[DFT (PBEsol)] Co2 Ni4 Pd1 [R-3m, no. 166], (11-20) surface, 3.8 Å thick: surface energy per unit area = 2.46 J/m²